At the DFT (r2SCAN) level, tetragonal Nb2CuB2 in #127 (no spin) shows a heat of formation of -0.53 eV atom⁻¹.